First-principles data

Compound	Space group	Case	Theory	Remark	VBM depth below vacuum [eV]
Ge3As2P	No. 12	nanosheet, 2-layer	vdW-DF2	-	5.30
ordered Hf0.75Ti0.25S1.25Se0.75	No. 8	nanosheet, 2-layer	HSEsol	doubtful	6.45